Simulation summary

Compound	Space group	System	Functional	Remark	Result	lab value
Si0.5Ge0.5(100)-(2×1), with one H on each dimer atom, then modified (H replaced by F: 6.5 per nm²)	-	recoil ejection of Si from the surface, kick along the outward normal to the Si atom and not to its ligands, which has 3 Si-F and 1 Si-Ge bonds to the surface or its ligands and lies 0.98 Å below the highest atom, 1.22 nm² cell at 0 K, one trajectory after a recoil of 5.487 eV, the departing fragment being the kicked atoms with any ligands that hung on them, less any that have broken away	r²SCAN molecular dynamics	-	greatest force pulling the departing fragment back 1.47 eV/Å; rise of the departing fragment at the greatest force 0.15 Å	-
ZrO₂:Zn,Mo (6.25 and 6.25 cat%, respectively) in the monoclinic P21/c phase	-	zero pressure, one Zr₂₈Zn₂Mo₂O₆₄ SQS	DFT-HSE06	not checked against measurements	calculated band gap (counting any defect levels) 3.38 eV	-
Pt	Fm-3m	(331) surface, unreconstructed, vicinal to (111)	RPBE on rescaled PBEsol geometries	not checked against measurements	work function 5.20 eV	work function = 5.12 eV (single crystal, (331) face, field emission)
zero-bias junction of FE ZrO₂(001) (Pca2_1) with O-terminated IrO₂(100) on both sides	-	8 cation planes thick, rutile IrO2 strained to fit the film, single domain, polarization counted from cubic fluorite, polarized from bottom to top, with one O moved from the film's outermost layer into the electrode at the top interface, one per 80 Å², neutral cell, planes counted from the interface that the polarization points away from	r²SCAN+rVV10	not checked against measurements; an electrode reconstructed; the film didn't stay uniform, so its phase and any polarization are only the starting ones	density of states at the Fermi level in cation plane 7 0.0020 per eV per cation; density of states at the Fermi level in cation plane 8 0.036 per eV per cation	-
Si vacancy near the relaxed Si₀.₂₅Ge₀.₇₅(001)/SiO₂ interface	-	distance into Si₀.₂₅Ge₀.₇₅ from interface 1: 2.4 Å, first coordination shell of 2 Ge and 2 Si	DFT-HSE06	one site in one model; shallow levels aren't counted; the defect moves or rebonds away from this site; includes a wider rearrangement of the stack; its rebonding leaves an atom further out short of a bond	stable charge with the Fermi level at the VBM of Si0.25Ge0.75 0.00 e; stable charge with the Fermi level at the CBM of Si0.25Ge0.75 -3 e	-
4H-SiC	P63mc	Mg on Si's site next to P on Si's site, 4H polytype, charge 0, spin 1/2, on the quasi-cubic site of Si and the quasi-cubic site of Si, about C1 symmetry, nucleus: Mg with 4 C at 2.06 to 2.19 Å, part of the defect, 2.19 Å from the atom with the most spin	DD-PBE0 on HSE06 geometries	the isotropic part lacks core polarization	isotropic ²⁵Mg hyperfine coupling a 5.41 MHz; axial ²⁵Mg hyperfine coupling b (A∥ = a + 2b) -3.02 MHz	-
gas-phase dissociation NiMe2(tmeda) → NiMe2 + tmeda	-	tmeda: tetramethylethylenediamine	PBE0-D3(BJ)//ωB97X-D3(BJ)	not checked against measurements; a ground state's spin is unsure	bond dissociation energy at 0 K 1.64 eV	-
amorphous In-Ga-O with In:Ga = 3:1	-	In atom (bonded to 5 O; 2.85 Å from the defect) at interstitial H (charge -1; as H on metal; nearest metals In at 1.8 Å, In at 2.1 Å, In at 2.8 Å, In at 2.9 Å and In at 3.5 Å)	DFT-r2SCAN	not checked against measurements; a learned potential made the glass; usually not the lowest form at this charge; without the cell's charged background, about 0.2 eV higher per unit of positive charge; with the core hole its sign may differ	initial-state In 1s binding-energy shift (relative to its element's mean in the defect-free film) 0.25 eV; initial-state In 1s binding-energy shift (relative to the same atom without the defect) 0.00 eV	-
dimerized Si(100) (2×1) fully covered by OH/H pairs, one per dimer, with the OH groups in line along one side of the row	-	C atom (in a molecule with no bond to the surface; bonded to 3 H and Si; one of 3 alike) of intact adsorbed SiMe3(OEt), surface coverage 0.85 nm⁻²	PBEsol ΔSCF on r²SCAN+rVV10 geometries	not checked against measurements; the surface is metastable, as it has a lower form	core-level C 1s binding-energy shift (relative to C bonded to 3 H and Si in gaseous SiMe3(OEt)) -0.28 eV	-
atomic I adsorbed on Si-terminated C54-TiSi2(111) precovered with 4.4 CH3CH(CH3)O per nm²	-	1.36 nm² cell	rev-vdW-DF2	this method missed its lab check on clean surfaces; the surface itself rearranges; the layer rearranges into a higher form than its reference, and a lower one may exist; the layer has a lower arrangement that the search missed; the search may have missed a lower arrangement of the layer	adsorption energy (negative if bound) -2.08 eV; change in adsorption energy from the clean surface (positive if weaker) 0.39 eV	-
reduced-density amorphous InGaZnO₄ (ρ = 5.24 g cm⁻³)	-	O atom (bonded to 2 In and 2 Zn; 2.87 Å from the defect) at an O vacancy holding one H (charge -1; as H on metal; the missing O was bonded to 2 In and 1 Zn; nearest metals In at 1.5 Å, In at 1.8 Å, Zn at 2.1 Å, Ga at 3.3 Å and Zn at 3.5 Å)	DFT-r2SCAN	not checked against measurements; a learned potential made the glass; it may ionize in a larger cell; metals trap two of the electrons, and in HSE06 such forms are almost never as stable as charge +1; without the cell's charged background, about 0.2 eV higher per unit of positive charge; with the core hole its sign may differ	initial-state O 1s binding-energy shift (relative to its element's mean in the defect-free film) -0.07 eV; initial-state O 1s binding-energy shift (relative to the same atom without the defect) 0.22 eV	-
wurtzite-phase AlN in which phosphorus occupies 2.08% of the anion positions	-	Al₄₈PN₄₇ cell at zero stress, most favorable ferroelectric switching path found without constraints in 48 formula units	HSE06 on r²SCAN+rVV10 geometries	-	calculated band gap (at the transition state) 4.39 eV	-
the gas-phase oxidative addition Ru(PF3)4 + H2 → RuH2(PF3)4	-	-	ωB97X-D3(BJ)	-	H-H distance (broken bond, in the product) 2.20 Å; H-H Mayer bond order (broken bond, in the product) 0.00; Ru-H distance (new bond in the product) 1.63 Å; Ru-H Mayer bond order (new bond in the product) 0.80; Hirshfeld charge on the Ru in the product -0.03 e	-
cubic In₂O₃	-	Zr_In–Oᵢ complex, charge 0, spin 1/2, on the In site with 6 O at a mean 2.19 Å, about C1 symmetry, nucleus: Zr with 7 O at 2.01 to 2.23 Å, part of the defect, 2.01 Å from the atom with the most spin	DFT-HSE06	this charge is never the stable one; the isotropic part is numerically unsure by about 3 MHz; the isotropic part lacks core polarization	isotropic ⁹¹Zr hyperfine coupling a 12.6 MHz	-
(2×2) phase of fcc-site O on Ir(111) at 1/4 ML coverage	-	Cl atom (bonded to Sn; one of 2 alike) of intact adsorbed SnCl4, surface coverage 0.98 nm⁻²	r²SCAN ΔSCF on r²SCAN+rVV10 geometries	its lab check passed, but had no case like this; at best metastable, as a reacted form is lower	core-level Cl 2p3/2 binding energy (from the Fermi level, calibrated to one measured line) 197.75 eV	-
fluorinated monoclinic HfO2(-111), with 18.3 F per nm²	-	surface Hf atom (bonded to 4 F and 4 O; 2.2 Å below the adsorbate-free surface's top heavy atom; one of 2 alike) beside intact adsorbed TiCl4, coverage 0.76 per nm²	PBEsol ΔSCF on r²SCAN+rVV10 geometries	its lab check passed, but had no case like this; the surface is metastable, as it has a lower form; partly dissociated, with a bond stretched by over 18%; its calibration, in a metal, may not carry over; a bond of the surface opens; less sure for a transition metal in a compound	core-level Hf 4f7/2 binding energy (from the vacuum level of the adsorbate-free surface, calibrated to one measured line) 24.21 eV	-